Calculated properties

hBN with C on B(0,-1) B(0,0) B(1,0) N(-1,-2) N(0,-1) N(0,-2) at (−1, −1)% strain; HSE06; Huang-Rhys (HR) factor S: 2.14; permanent dipole difference of the optical transition: 12.2 D; ground-state-to-triplet energy gap: 1.43 eV